Simulation summary

crystal	system	theory	remark	number of excess majority-spin electrons at a distance of 1 Å	number of excess majority-spin electrons at a distance of 1.1 Å	number of excess majority-spin electrons at a distance of 1.2 Å
an isolated pair of neutral Br and Lu atoms	lowest electronic state found, spin-unrestricted	scalar-relativistic r²SCAN	spin-contaminated, so the true ground state's may differ	0.00	2	2